Simulation summary

tetragonal Al4InPSb4 (I-4), at 1 GPa by GGA-PBEsol -> C13 47.65 GPa, C33 88.40 GPa, C44 38.15 GPa, Poisson's ratio (Voigt–Reuss–Hill average) 0.292, longitudinal sound velocity v_l (polycrystalline) 4.751 km s⁻¹, polycrystalline transverse sound velocity 2.575 km s⁻¹